crystal	symmetry	case	theory	remark	result
corundum (Al₂O₃)	-	Mg_{Al}-F_{O}, charge -1, spin 1/2, about C1 symmetry, nucleus: O with 4 Al at 1.85 to 1.98 Å, 1.87 Å from the atom with the most spin	HSE06	this charge is never the stable one	a_iso(¹⁷O) -99.0 MHz; axial component of the ¹⁷O hyperfine tensor, (A∥ − A_iso)/2 -5.05 MHz; CQ(¹⁷O) 2.21 MHz; η_EFG 0.48; site spin magnetisation (Voronoi-cell integration) 0.061 electrons; PAW-sphere s spin population of the atom 0.010 electrons
monoclinic HfO₂	-	W_{Hf}-Lu_{Hf}, charge -1, spin 1, about C1 symmetry, nucleus: O with 1 W at 1.99 Å, 1 Hf at 2.03 Å and 1 Lu at 2.27 Å, 1.99 Å from the atom with the most spin	PBEsol on HSE06 geometries	-	a_iso(¹⁷O) 1.25 MHz; axial component of the ¹⁷O hyperfine tensor, (A∥ − A_iso)/2 -2.55 MHz; CQ(¹⁷O) -2.36 MHz; site spin magnetisation (Voronoi-cell integration) 0.070 electrons
monoclinic ZrO₂	-	Ir_{Zr}, charge +3, spin 2, about C1 symmetry, nucleus: O with 1 Ir at 1.94 Å and 3 Zr at 2.31 to 2.76 Å, 1.94 Å from the atom with the most spin	PBEsol on HSE06 geometries	not a gapped ground state in this method	a_iso(¹⁷O) -4.26 MHz; axial component of the ¹⁷O hyperfine tensor, (A∥ − A_iso)/2 -5.59 MHz; CQ(¹⁷O) -3.37 MHz; site spin magnetisation (Voronoi-cell integration) 0.310 electrons
HfZrO₄	Pc	Hᵢ-La_{Hf}, polar orthorhombic phase, Hf and Zr in alternate (001) planes, charge +1, spin 1/2, about C1 symmetry, nucleus: O with 1 O at 2.07 Å, 2 Hf at 2.20 to 2.25 Å and 2 Zr at 2.20 to 2.35 Å, 2.07 Å from the atom with the most spin	DD-PBE0 on HSE06 geometries	a lower, rearranged state exists	a_iso(¹⁷O) -67.1 MHz; axial component of the ¹⁷O hyperfine tensor, (A∥ − A_iso)/2 -66.2 MHz; CQ(¹⁷O) -6.38 MHz; site spin magnetisation (Voronoi-cell integration) 0.404 electrons